Computed values

r2SCAN shifted to the HSE06 gap predicts that K$_{3}$Sc$_{3}$TiS$_{8}$ [R$\bar{3}$m] has a long-wavelength refractive index of 2.39, an optical dielectric constant of 5.73, a refractive index at 589 nm of 2.85, a birefringence in the long-wavelength limit of 0.264, a birefringence Δn at 589 nm of 0.679 and a direct optical absorption onset E$_{onset}$ at 1 μm⁻¹ of 2.08 eV.
r2SCAN+rVV10 predicts that Rb$_{4}$NaCe$_{3}$S$_{8}$ [R$\bar{3}$m] has a density of states at the Fermi energy of 0.92 per eV per atom.
r2SCAN+rVV10 predicts that Ag2HgGeTeS3 [Cm] has a rigidity modulus of 14.8 GPa, a Young's modulus of 40.4 GPa, a Poisson ratio of 0.36, a crystallographic density D$_{x}$ of 6.06 g cm⁻³, a hydrostatic bulk modulus of 48.4 GPa and a universal elastic anisotropy (A$_{U}$) of 1.1.
r2SCAN meta-GGA predicts that La$_{2}$Pd$_{4}$GeAs$_{3}$ [P$\bar{4}$m2] has a free-carrier plasma energy without interband screening of 3.70 eV, a lowest principal unscreened plasma frequency of 2.64 eV, a lowest volume plasmon energy E$_{p}$ of 13.07 eV, an absorptance averaged over the solar spectrum in the opaque limit of 46 %, a luminous transmittance of a 10 nm thick film of 31 % and an energy width ΔE of the hyperbolic window of 0.00 eV.